crystal & space group & system & method & wire-grid extinction ratio at 365 nm [dB] & wire-grid transmittance at 365 nm [%] \\
\hline
AlMoFe2 & Fm-3m & - & Meep, on r²SCAN & 36.8 & 68 \\
Ta3ScN4 & Pm-3m & - & Meep, on r²SCAN & 7.1 & 49 \\
Hf2CsTe6 & Immm & - & Meep, on r²SCAN+rVV10 & 26.5 & 66 \\
Pd4As & P-421c & - & Meep, on r²SCAN & 23.0 & 65 \\
NbMoSe4 & P-6m2 & - & Meep, on r²SCAN & 24.0 & 68 \\
Zr3Te & I-4 & - & Meep, on r²SCAN & 25.8 & 65 \\
HfSc2N3 & C2/m & - & Meep, on r²SCAN & 8.4 & 80 \\
ZrBi & Cmcm & gap: HSE06, wavelength: 365, period: 100, width: 30, height: 150 & Meep, on r²SCAN & 37.6 & 63 \\
Hf3Sn & I4/mmm & - & Meep, on r²SCAN & 29.0 & 66 \\
Cu4BaS4 & I4/m & - & Meep, on r²SCAN+rVV10 & 5.1 & 87 \\
Tb4CS2 & Cmmm & - & Meep, on r²SCAN & 14.0 & 67 \\
KPt2 & Fd-3m & - & Meep, on r²SCAN & 17.4 & 62 \\
Al3Ba2Ge & Pmm2 & - & Meep, on r²SCAN & 26.5 & 65 \\
NiTa2Se7 & C2/m & - & Meep, on r²SCAN+rVV10 & 20.5 & 68 \\
IrNiHf4 & I422 & - & Meep, on r²SCAN & 25.2 & 65 \\
RuTbCa2O6 & P21/c & - & Meep, on r²SCAN with the gap of HSE06 & 5.1 & 85 \\
VZrF6 & Fm-3m & - & Meep, on r²SCAN with the gap of HSE06 & 9.4 & 70 \\
Ti3BiTe & P21/m & - & Meep, on r²SCAN & 26.2 & 65 \\
ferrous titanate & Cc & - & Meep, on r²SCAN+U with the gap of HSE06 & 3.1 & 90 \\
InNiTm4 & F-43m & - & Meep, on r²SCAN & 23.0 & 66 \\
Ga2Mg4Nd & P42/mnm & - & Meep, on r²SCAN & 28.8 & 70 \\
emplectite CuBiS2 & - & - & Meep, on r²SCAN with the gap of HSE06 & 28.7 & 65 \\
SnHgAg2Te2S2 & C2 & - & Meep, on r²SCAN+rVV10 with the gap of HSE06 & 15.9 & 73 \\
GaCo3Fe2 & P-3m1 & - & Meep, on r²SCAN & 31.2 & 68 \\